gaseous IrCp, name: (cyclopentadienyl)iridium; ωB97M-V//ωB97X-D3(BJ); Ir 6s weight in the excess-electron MO of the relaxed anion 77 %; proportion of the additional electron's orbital in the relaxed negative ion not described by the free atoms' occupied shells 16 %; root-mean-square (RMS) radius of the orbital occupied by the extra electron in the geometry-optimized anion 2.1 Å